| Formula | Functional | Remark | Density ρ [g cm⁻³] |
|---|---|---|---|
| a-Sb0.1Te0.21Se0.69 | r2SCAN+rVV10 | a learned potential made the glass | 4.89 |